DFT results

Calculations on Hf on Ga's site next to Mg on Ga's site in beta-Ga2O3 (space group C2/m) (charge +1, spin 1/2, on the Ga site with 6 O at a mean 2.00 Å and the Ga site with 6 O at a mean 2.00 Å, about C1 symmetry, nucleus: O with 2 Ga at 1.81 to 1.82 Å and 1 Mg at 1.98 Å, 2.89 Å from the atom with the most spin) with r²SCAN on HSE06 geometries yield a ¹⁷O quadrupole coupling constant of 4.97 MHz and a spin-up minus spin-down electron count in the atom's Voronoi cell of 0.056 electrons.
With LDA, we obtain for polar orthorhombic (Pca21) Hf₀.₅Zr₀.₅O₂ with Sn on 6.25% of the cation sites (+2% biaxial strain relative to the polar phase's (111) plane, lowest-energy orientation for this phase, one Hf₁₅Zr₁₅Sn₂O₆₄ SQS cell) (remark: not checked against measurements) a pseudocubic lattice parameter, shortest axis of 5.033 Å, a pseudocubic lattice parameter bpc, with apc ≤ bpc ≤ cpc of 5.046 Å and a long-axis lattice parameter of the pseudocubic cell of 5.254 Å.
Calculations on the Mo₃Si(110) surface reaction SiH₂I₂* → SiH₂I* + I* (Si-terminated slab, 8.9 at./nm² of preadsorbed Si) (slab area 1.35 × 10⁻¹⁴ cm² per cell) with rev-vdW-DF2 (remark: DFT didn't follow the whole path) yield a d(Si–I) at the transition state for the bond being cleaved of 2.98 Å, a magnitude of the TS imaginary frequency with the slab atoms held fixed of 13 cm-1, a net adsorbate charge at the transition state from Bader analysis of -0.31 e and a ZPE(TS) − ZPE(reactant state) of -0.04 eV.
With r²SCAN on HSE06 geometries, we obtain for a N–Si defect pair (N(C)–Si(C)) in diamond (carbon) (charge 0, spin 1/2, about Cs symmetry, nucleus: N with 2 C at 1.44 Å and 1 Si at 1.65 Å, part of the defect, 2.04 Å from the atom with the most spin) a spin-up minus spin-down electron count in the atom's Voronoi cell of 0.173 electrons.
With r2SCAN, we obtain for Y:HfO₂ in the antipolar Pbca phase with 6.25% cation-site substitution and compensating vacancies on 1.56% of the O sublattice, dopants filling adjacent polar-phase (001) cation planes in turn (no external stress, supercell composition Hf₃₀Y₂O₆₃) (remark: not checked against measurements) a theoretical E_gap (counting any defect levels) of 3.95 eV.
With PBEsol, we obtain for the band of the Hf-O stretch of OH bonded to Hf (mixed with the motion of the slab's own bonds; one mode per cell) at the reacting site after the step O-HfBr3* + H2O → O-HfBr2(OH)* + HBr (earlier: HfBr4 binds at O-H and loses Br as HBr) on α-cristobalite SiO2(101) with 4.9 single silanols per nm² (1.6 nm² cell) (remark: not checked against measurements; the product may have lower forms; less sure, as it couples to atoms that were held) an IIR per cell (E ⊥ surface) of 2.9 km/mol.
Calculations on the reaction Ge-H* + SiH3(NiPr2) → Ge-SiH3* + HNiPr2 (ligand exchange on a hydrogen-ended surface) on Ge(111):H with one H bonded to each outermost Ge (slab model with a 1.25 nm² lateral cell) with r²SCAN+rVV10 (remark: not checked against measurements; a lower path may exist) yield an activation barrier relative to the adsorbed state of 0.67 eV, a TS energy vs. separated reactants of 0.25 eV, a reverse barrier from the adsorbed products of 0.53 eV and an Ea,overall incl. desorption (largest energy increase from any state to a later one) of 0.67 eV.
Calculations on a Ga atom (bonded to 5 O; 3.33 Å from the defect) at an O vacancy holding one H (charge -1; as H on metal; the missing O was bonded to 1 In and 2 Ga; nearest metals Ga at 1.4 Å, Ga at 1.6 Å, In at 2.4 Å, Ga at 2.9 Å and Ga at 3.4 Å) in amorphous In-Ga-O with In:Ga = 1:5 with r2SCAN (remark: not checked against measurements; a learned potential made the glass; metals trap two of the electrons, and in HSE06 such forms are almost never as stable as charge +1; without the cell's charged background, about 0.2 eV higher per unit of positive charge; with the core hole its sign may differ) yield a ΔEB(Ga 1s, initial state) with respect to the pristine-film Ga average of -0.83 eV and a ΔEB(Ga 1s, initial state) with respect to the same site in the defect-free cell of -0.35 eV.